Calculated properties

Within r²SCAN, Ce<sub>5</sub>AmN<sub>6</sub> in No. 12 is found to have a states at Fermi level with spin-orbit coupling of 0.90 per eV per atom. Rb<sub>2</sub>AgAuCl<sub>6</sub> in No. 139 was studied in r2SCAN+rVV10, where its electron mass (in the ab plane) equals 0.23 m_e. CrRh<sub>9</sub>Ir<sub>2</sub> in No. 123 was studied in r²SCAN, where its formation energy equals -0.1 eV per atom. Ca<sub>2</sub>PuTe<sub>3</sub> in No. 71 was studied in r2SCAN+rVV10, where its mean Bader charge (Ca) equals 1.45 e, its mean Bader charge (Pu) equals 1.39 e and its mean Bader charge (Te) equals -1.43 e.